Computed values

Calculations on RhLa5Te4 in P4/nmm, no. 129 with GGA-PBEsol yield a density of 6.90 g/cm³, an energy above competing phases of 58 meV/atom and a states at Fermi level of 0.66 per eV per atom.

With r2SCAN meta-GGA, we obtain for MnLa2O4 in I4/mmm, no. 139 a density of 6.71 g/cm³, a cohesive energy of 6.30 eV/atom and a states at Fermi level of 0.123 per eV per atom.

Calculations on Fe2Mo3O12 in Pbcn with r2SCAN meta-GGA yield a density of 3.51 g/cm³, an energy above competing phases of -4 meV/atom and a cohesive energy of 5.51 eV/atom.

With r2SCAN+D4, we obtain for La3GeTe2 in Immm, no. 71 a density of 6.24 g/cm³, an energy above competing phases of 14 meV/atom and a states at Fermi level of 0.37 per eV per atom.

With GGA-PBEsol, we obtain for In2Ag3Mn in Pm, no. 6 a density of 9.42 g/cm³, an energy above competing phases of 149 meV/atom and a states at Fermi level of 0.29 per eV per atom.

With r2SCAN meta-GGA, we obtain for Ta3C2 in P-3m1, no. 164 a density of 14.70 g/cm³, a cohesive energy of 8.43 eV/atom and a states at Fermi level of 0.475 per eV per atom.

With r2SCAN meta-GGA, we obtain for Mg5Tc2N8 in Pm a density of 3.48 g/cm³, an energy above competing phases of 48 meV/atom and a cohesive energy of 4.58 eV/atom.

With r2SCAN meta-GGA, we obtain for CaTa2Re2Ru45Os6 in P-6m2 a density of 13.81 g/cm³, an energy above competing phases of 54 meV/atom, a cohesive energy of 6.52 eV/atom and a states at Fermi level of 0.87 per eV per atom.

Calculations on Ti3Sr4GeO12 in P4/mmm, no. 123 with r2SCAN meta-GGA yield a density of 5.39 g/cm³, an energy above competing phases of 11 meV/atom and a cohesive energy of 6.17 eV/atom.

With r2SCAN meta-GGA, we obtain for Ga10Pt2Ni3 in P4/mbm, no. 127 a density of 8.93 g/cm³, a cohesive energy of 4.01 eV/atom and a states at Fermi level of 0.29 per eV per atom.

With r2SCAN meta-GGA, we obtain for Ca2Cu2Si in I4/mmm a density of 3.80 g/cm³, an energy above competing phases of 252 meV/atom, a cohesive energy of 3.42 eV/atom and a states at Fermi level of 0.32 per eV per atom.

With r2SCAN meta-GGA, we obtain for MgLiOF in P4/mmm, no. 123 a density of 3.13 g/cm³, an energy above competing phases of 59 meV/atom and a cohesive energy of 4.77 eV/atom.

Calculations on AlCuTh2 in Amm2, no. 38 with r2SCAN meta-GGA yield a density of 9.31 g/cm³, an energy above competing phases of 85 meV/atom, a cohesive energy of 5.03 eV/atom and a states at Fermi level of 0.84 per eV per atom.

With r2SCAN meta-GGA, we obtain for Rh2HoP2 in I4/mmm, no. 139 a density of 9.40 g/cm³, an energy above competing phases of 61 meV/atom and a states at Fermi level of 0.41 per eV per atom.

Calculations on CdSn3O7 in P-1 with r2SCAN meta-GGA yield a density of 7.26 g/cm³ and a cohesive energy of 4.47 eV/atom.

With r2SCAN meta-GGA, we obtain for Ta2Zr2C3N in R-3m, no. 166 a density of 10.47 g/cm³, an energy above competing phases of -6 meV/atom, a cohesive energy of 7.98 eV/atom and a states at Fermi level of 0.27 per eV per atom.